Computed values

At the r²SCAN+rVV10 level, Y8Ge3Te4S [R-3m, No. 166] shows a N(E_F) including spin-orbit coupling of 0.27 per eV per atom.

At the DFT (r2SCAN) level, K2LuIrO6 [Fm-3m, No. 225] shows a ΔH_f of -1.9 eV atom⁻¹.

At the DFT (r2SCAN) level, Fe14IrGa [Cmmm, No. 65] shows a μ_Ir of 0.77 μB and a μ_Ga of -0.11 μB.

According to r²SCAN+rVV10 shifted to the HSE06 gap, C11H9ClN2 [P-1, No. 2] has a refractive index in the long-wavelength limit of 1.87, a high-frequency dielectric constant of 3.51, an optical constant n at 589 nm of 1.95, a static electronic birefringence of 0.482, a 589 nm birefringence of 0.578 and an Abbe value of 15.

At the r²SCAN+rVV10 shifted to the HSE06 gap level, BaLaSe2F [P4/nmm] shows a calculated optical absorption onset relative to E_g of 1.81 eV, a direct absorption onset at α = 10 μm⁻¹ of 3.15 eV, a direct optical absorption coefficient α at λ = 589 nm of 0.32 per μm and a theoretical maximum power conversion efficiency of a 0.5 μm thick solar cell from direct absorption of 10.1 %.

At the r²SCAN+rVV10 level, C26H24Cl2FeN8O10S2 [P-1, No. 2] shows a V_zz at the Fe nucleus of 7.02 ×10²¹ V/m², an EFG asymmetry parameter η at the Fe site of 0.37, a V_zz at the S nucleus of 15.2 ×10²¹ V/m², an EFG asymmetry parameter η at the S site of 0.52, a magnitude of C_Q(S) of 25.5 MHz and a max. NQR freq. (S) of 13.3 MHz.

According to DFT (r2SCAN), BaRuIn3 [Pm-3m] has a reflectance at a wavelength of 450 nm of 43 %, a reflectance at a wavelength of 550 nm of 46 %, a reflectance at a wavelength of 633 nm of 48 % and a reflectance at a wavelength of 650 nm of 47 %.

According to DFT (r2SCAN), SrIn [Fdd2, No. 43] has a bulk elastic modulus of 30 GPa.

According to DFT (r2SCAN), MgNb5Rh6 [P2/m, No. 10] has a volume of 16 Å^3/atom.

At the r²SCAN+rVV10 level, WMoTeS3 [P3m1, No. 156] shows a ΔH_f of -0.7 eV atom⁻¹.

At the DFT (r2SCAN) level, Sc3ZrSn2 [Cmmm, No. 65] shows a ħω_p of 2.62 eV, a v_F,rms of 3.27 ×10⁵ m/s, a λ × ρ_0 of 25.1 ×10⁻¹⁶ Ω m², a ħω_p,min of 1.98 eV, a Drude plasma energy (maximum over directions) of 3.05 eV and a resistivity–mean free path product along the best axis of 19.9 ×10⁻¹⁶ Ω m².

At the DFT (r2SCAN) level, Pd8AgBi2 [Immm] (remark: metallic, and in good metals electrons carry most of the heat) shows a Pugh's ratio B/G of 3.85, a longitudinal elastic wave velocity (v_l) of 3.94 km/s, a transverse elastic wave velocity v_t of 1.73 km/s, a mean sound speed of 1.96 km/s, a Debye temperature of 224 K and a κ_min of 0.61 W/(m K).

According to r²SCAN+rVV10, Sr4P3 [I-43d, No. 220] has an ε′(633 nm) of 5.0 and an absorptive part ε_2 of the complex permittivity for 633 nm light of 0.26.

According to DFT (r2SCAN), CaTi4Rh5 [P4/mmm, No. 123] has an absorption cross section per unit volume of a small sphere in water from 400 to 700 nm of 10 μm²/μm³ and an absorption cross section per unit volume of a small sphere in water from 700 to 1350 nm of 6.5 μm²/μm³.

According to DFT (r2SCAN), Y2Re3Si5 [P4/mnc, No. 128] has a calculated E_g (with SOC) of 0.00 eV. As measured, it has a band gap of 0 eV (Fe3Sc2Si5 type, a metal, no gap).

At the DFT (r2SCAN) level, Ti5Ir4Pt [P4/mmm, No. 123] shows a N(E_F) including spin-orbit coupling of 0.81 per eV per atom and a spin-orbit-corrected cohesive energy E_coh of 6.33 eV atom⁻¹.

At the DFT (r2SCAN) level, MoRh6In [P4/mmm] shows an absorption cross section per unit volume of a small sphere in water from 400 to 700 nm of 6.9 μm²/μm³ and an absorption cross section per unit volume of a small sphere in water from 700 to 1350 nm of 2.4 μm²/μm³.

At the r²SCAN+rVV10 level, Mg2Bi [P4/nmm, No. 129] shows a shortest Mg–Bi bond length of 3.00 Å.

At the DFT (r2SCAN) level, MgGa2 [P6/mmm, No. 191] (remark: metallic, and in good metals electrons carry most of the heat) shows a Pugh's ratio B/G of 4.37, a longitudinal elastic wave velocity (v_l) of 3.92 km/s, a transverse elastic wave velocity v_t of 1.64 km/s, a mean sound speed of 1.86 km/s, a Debye temperature of 211 K and a κ_min of 0.58 W/(m K).

According to DFT (r2SCAN), Sc5Ru4Ge [P4/mmm] has an average Bader volume per Sc atom of 10.2 Å3, an average Bader volume per Ru atom of 23.1 Å3 and an average Bader volume per Ge atom of 23.4 Å3.

At the DFT (r2SCAN) level, BaMg9Zn3 [C2/m, No. 12] shows a ħω_p of 4.17 eV, a v_F,rms of 6.43 ×10⁵ m/s, a λ × ρ_0 of 20.0 ×10⁻¹⁶ Ω m², a ħω_p,min of 3.58 eV, a Drude plasma energy (maximum over directions) of 5.01 eV and a resistivity–mean free path product along the best axis of 14.9 ×10⁻¹⁶ Ω m².

At the DFT (r2SCAN) level, BaSrZn [I4mm, No. 107] shows a reflectance at a wavelength of 450 nm of 47 %, a reflectance at a wavelength of 550 nm of 64 %, a reflectance at a wavelength of 633 nm of 64 % and a reflectance at a wavelength of 650 nm of 62 %.

At the DFT (r2SCAN) level, CaY2Zn3 [P4/mmm, No. 123] shows a V_zz at the Ca nucleus of -1.36 ×10²¹ V/m², an EFG asymmetry parameter η at the Ca site of 0.00, a magnitude of C_Q(Ca) of 1.35 MHz, a max. NQR freq. (Ca) of 0.288 MHz, a V_zz at the Y nucleus of 1.57 ×10²¹ V/m² and an EFG asymmetry parameter η at the Y site of 0.00.

According to r²SCAN+U, KCo(HCO2)3 [C2/c] has an electron DOS effective mass of 11 mₑ, an effective density of states in the conduction band at 300 K of 9.4e+20 per cm³, an energy of the next same-spin conduction band above the lowest conduction band of 0.00 eV, a separation between the spin-up and spin-down conduction band minima of 0.89 eV, a m_h of 6.2 mₑ and a m_h* (DOS) of 7.9 mₑ.